DFT results

At the HSE06 on r2SCAN geometries level, an O atom (bonded to 4 In; 3.54 Å from the defect) at an O vacancy (charge +2; the missing O was bonded to 4 In; nearest metals In at 2.4 Å, In at 2.4 Å, In at 2.6 Å, In at 2.7 Å and In at 3.6 Å) in amorphous InZnO_x (In/Zn = 5/1) (remark: such values missed their lab check; a learned potential made the glass) shows a quadrupole coupling C_Q of ¹⁷O of 2.59 MHz.